NbSnPb2O6 in No. 123, P = 12 GPa; DFT (PBEsol); calculated band gap: 0.00 eV
rhombohedral scandium fluoride in No. 167, lattice parameters set to InF3 values; revPBE; calculated band gap: 6.02 eV
ZnMgTe2 in No. 156, biaxial ε∥ = +4.5%, (11-20) plane; RPBE; calculated band gap: 0.90 eV
ZnGeO2 in No. 129; HSE06@PBE; calculated band gap: 2.48 eV